crystal; symmetry; method; remark; ΔH_mix relative to TlScO2 (Ima2) and InScO2 (Ima2) [meV/atom]
TlInSc2O4; Cm, monoclinic; AM05; doubtful: it includes the strain energy of another functional's geometry; -2.942